Simulation summary

Compound; Case; Method; Remark; Result
pristine W(110); "reaction Hf(NMe2)4 → Hf(NMe2)3* + NMe2* (Hf(NMe2)4 = tetrakis(dimethylamido)hafnium) at a full inhibitor layer of 1-hexene (bound by BuCHCH2 → C6H11* + ½ H2; 3.4 per nm²), less one molecule per cell,, 1.48 nm² surface unit cell"; r²SCAN+rVV10; not checked against measurements; "TS energy relative to separated reactants 0.96 eV; activation barrier relative to the adsorbed state 1.90 eV; change in transition-state energy on inhibition, inhibited minus uninhibited, most favourable site on each surface 4.55 eV; reaction energy to the adsorbed products, relative to the separated reactants 0.79 eV"
ruthenium (0001) surface with an ordered (2×2) oxygen adlayer in hcp hollows at 1/4 monolayer coverage; "reaction Hf(OtBu)4 → C16H35HfO4* + H* (by C-H scission, on the surface's metal atoms; Hf(OtBu)4 = tetrakis(tert-butoxo)hafnium), 1.76 nm² surface unit cell"; r²SCAN+rVV10; this method missed its lab check on barriers; TS energy relative to separated reactants -1.73 eV
amorphous SiO2 with 4.1 OH per nm²; "reaction O-H* + Ta(NtBu)(NMe2)3 → O-Ta(NtBu)(NMe2)2* + HNMe2 (Ta(NtBu)(NMe2)3 = (tert-butylimido)tris(dimethylamido)tantalum) at a full inhibitor layer of (dimethylamino)trimethylsilane (bound by SiMe3(NMe2) + H* → SiC3H9* + C2H7N; 2.8 per nm²), 1.45 nm² cell"; optB88-vdW//r²SCAN+rVV10; "not checked against measurements; from a constrained structure, not a true saddle; one patch of a glass that a learned potential made; the slab has a lower form"; "TS energy relative to separated reactants 1.06 eV; activation barrier relative to the adsorbed state 1.99 eV; change in transition-state energy on inhibition, inhibited minus uninhibited, most favourable site on each surface 2.65 eV"
clean TiN(100); "reaction MoCl5 → MoCl4* + Cl* at a full inhibitor layer of iodoethane (bound by EtI → C2H5* + I*; 1.7 per nm²), less one molecule per cell,, 1.78 nm² surface unit cell"; optB88-vdW//r²SCAN+rVV10; "not checked against measurements; an unconfirmed saddle; its electronic state is in doubt; the inhibitors move aside, over an unknown barrier"; "TS energy relative to separated reactants -4.70 eV; activation barrier relative to the adsorbed state 0.96 eV; change in transition-state energy on inhibition, inhibited minus uninhibited, most favourable site on each surface 0.36 eV"
bare Cu(100); "reaction HfCp(NMe2)3 → C11H22HfN3* + H* (by C-H scission; HfCp(NMe2)3 = (cyclopentadienyl)tris(dimethylamido)hafnium), 1.01 nm² cell"; r²SCAN+rVV10; "this method missed its lab check on barriers; crowded by its periodic images"; TS energy relative to separated reactants -0.69 eV
amorphous HfO2 with 6.7 OH per nm²; "reaction O-H* + HfCl4 → O-HfCl3* + HCl at a full inhibitor layer of phenylphosphonic acid (bound by PhPO3H2 + OH* → PC6H5O3* + H* + H2O; 3.3 per nm²), 1.19 nm² cell"; rev-vdW-DF2//r²SCAN+rVV10; "not checked against measurements; an unconfirmed saddle; one patch of a glass that a learned potential made"; "TS energy relative to separated reactants 0.22 eV; activation barrier relative to the adsorbed state 1.06 eV; change in transition-state energy on inhibition, inhibited minus uninhibited, most favourable site on each surface 1.54 eV"